| Compound | System | Functional | Remark | Result |
|---|---|---|---|---|
| amorphous HfO2 | reaction Hf-O + CH3OH → Hf-OCH3 + H-O of one molecule with one Hf-O bond, mean over 2 typical bonds | PBE0-D3(BJ) on r2SCAN+rVV10 geometries | barely checked against measurements; a learned potential made the glass; probably about 0.2 eV too low, to judge by coupled cluster on molecules; the search is unsure in glasses with a metal; many such bonds gave no path; the molecule may have easier ways to react; at some sites the attacked bond doesn't fully break; at some sites a higher saddle may lie on the way | ETS (vs. free gas + empty glass) 3.75 eV |
| bare W(110) | reaction Mo(CO)6 → Mo(CO)5* + CO* at a full inhibitor layer of benzaldehyde (bound by benzaldehyde → C7H5O* + ½ H2; 2.0 per nm²), less one molecule per cell,, 1.48 nm² cell | rev-vdW-DF2//r2SCAN+rVV10 | not checked against measurements; from a constrained structure, not a true saddle | apparent activation energy relative to the separated reactants -4.72 eV; ΔE‡ (from the adsorbed state) 0.02 eV; inhibitor-induced shift in transition-state energy (inhibited minus uninhibited surface, each at its best site) 0.12 eV |
| a-Al₂O₃ slab with 7.2 surface OH per nm² | reaction O-H* + MoO2Cl2 → O-MoO2Cl* + HCl at a full inhibitor layer of hexafluoroacetylacetone (enol) (bound by Hhfac + OH* → C5HO2F6* + H2O; 2.7 per nm²), less one molecule per cell,, 1.11 nm² cell | optB88-vdW//r2SCAN+rVV10 | not checked against measurements; one patch of a glass that a learned potential made; the slab has a lower form | apparent activation energy relative to the separated reactants -0.05 eV; ΔE‡ (from the adsorbed state) 0.72 eV; ΔE_rxn (separated reactants → adsorbed products) -0.29 eV; energy of the separated products relative to the separated reactants -0.16 eV |
| disordered RuO2 layer on Ru(0001), with 3.8 OH per nm² (a model of ruthenium's native oxide) | reaction O-H* + Hf(NMe2)4 → O-Hf(NMe2)3* + HNMe2 (Hf(NMe2)4 = tetrakis(dimethylamido)hafnium), 1.57 nm² cell | r2SCAN+rVV10 | this method missed its lab check on barriers; one patch of a glass that a learned potential made | apparent activation energy relative to the separated reactants -3.33 eV |
| bare Ru(0001) | reaction Ru(dmbd)(CO)3 → C9H9O3Ru* + H* (by C-H scission; Ru(dmbd)(CO)3 = tricarbonyl(2,3-dimethylbutadiene)ruthenium) at a full inhibitor layer of trimethoxy(propyl)silane (bound by Si(nPr)(OMe)3 → SiC6H15O3* + ½ H2; 1.9 per nm²), 1.57 nm² cell | r2SCAN+rVV10 | not checked against measurements; an unconfirmed saddle; the inhibitors move aside, over an unknown barrier | apparent activation energy relative to the separated reactants 0.92 eV; ΔE‡ (from the adsorbed state) 1.48 eV; inhibitor-induced shift in transition-state energy (inhibited minus uninhibited surface, each at its best site) 4.77 eV |
| a-Ta₂O₅ slab with 4.7 surface OH per nm² | reaction O-H* + MoO2Cl2 → O-MoO2Cl* + HCl at a full inhibitor layer of butanethiol (bound by BuSH + OH* → C4H9S* + H2O; 3.1 per nm²), 1.27 nm² cell | HSE06-D3(BJ)//r2SCAN+rVV10 | not checked against measurements; one patch of a glass that a learned potential made; the slab has a lower form | apparent activation energy relative to the separated reactants -0.10 eV; ΔE‡ (from the adsorbed state) 1.04 eV; inhibitor-induced shift in transition-state energy (inhibited minus uninhibited surface, each at its best site) 1.27 eV; ΔE_rxn (separated reactants → adsorbed products) -0.56 eV; energy of the separated products relative to the separated reactants -0.26 eV |
| bare TiN(100) | reaction MoOCl4 → MoOCl3* + Cl*, 1.16 nm² cell | optB88-vdW//r2SCAN+rVV10 | r2SCAN+rVV10 missed its lab check on barriers; other bonds change too | apparent activation energy relative to the separated reactants -4.76 eV |
| La₂Si₂O₇ glass | reaction La-O + H2O → La-OH + H-O of one molecule with one La-O bond, at one 2.43 Å bond picked as typical, with the attacked La bonded to 8 O, and the leaving O to 1 Si and 2 La at angles of 108° and 157° to the bond | r2SCAN on r2SCAN+rVV10 geometries | barely checked against measurements; a learned potential made the glass; other bonds change too; probably about 0.2 eV too low, to judge by coupled cluster on molecules; the search is unsure in glasses with a metal | ETS (vs. free gas + empty glass) 0.36 eV; ETS − E(lowest state of the molecule beside the bond) 0.18 eV |
| hydroxylated m-ZrO₂(1̄11) with 4.5 bridging OH/nm² | reaction HfCl4 → HfCl3* + Cl*, 1.33 nm² cell | rev-vdW-DF2//r2SCAN+rVV10 | r2SCAN+rVV10 missed its lab check on barriers; an unconfirmed saddle; the saddle may be that of another motion | apparent activation energy relative to the separated reactants -1.68 eV |
| a-SiO₂ slab with 4.1 surface OH per nm² | reaction OH* + CF3C2H4SH → C3H4F3S* + H2O, 1.45 nm² cell | ωB97M-V//r2SCAN+rVV10 with a CCSD(T) cluster correction | r2SCAN+rVV10 missed its lab check on barriers; an unconfirmed saddle; one patch of a glass that a learned potential made; the slab has a lower form | apparent activation energy relative to the separated reactants 0.89 eV |
| pristine Cu(111) | reaction [C6H6N]* + Ru(EtCp)2 → EtCp* + [C6H6N]Ru(EtCp) (Ru(EtCp)2 = bis(ethylcyclopentadienyl)ruthenium) at a full inhibitor layer of aniline (bound by aniline → C6H6N* + ½ H2; 5.4 per nm²), 1.48 nm² cell | optB88-vdW//r2SCAN+rVV10 | not checked against measurements; a surface atom is drawn up, over an unknown barrier; from a constrained structure, not a true saddle | apparent activation energy relative to the separated reactants 2.23 eV; ΔE‡ (from the adsorbed state) 2.85 eV |
| a-Si₃N₄ surface bearing 4.3 NH₂ groups and 4.3 NH groups per nm² | reaction Mo(CO)6 → Mo(CO)5* + CO at a full inhibitor layer of hexafluoroacetylacetone (enol) (bound by Hhfac + NH2* → C5HO2F6* + NH3; 1.7 per nm²), less one molecule per cell,, 1.16 nm² cell | ωB97M-V//r2SCAN+rVV10 | not checked against measurements; its edge-sharing tetrahedra may be unusually reactive; one patch of a glass that a learned potential made; the slab has a lower form | apparent activation energy relative to the separated reactants 0.79 eV; ΔE‡ (from the adsorbed state) 1.58 eV; inhibitor-induced shift in transition-state energy (inhibited minus uninhibited surface, each at its best site) 0.22 eV; ΔE_rxn (separated reactants → adsorbed products) 0.02 eV; energy of the separated products relative to the separated reactants 0.17 eV |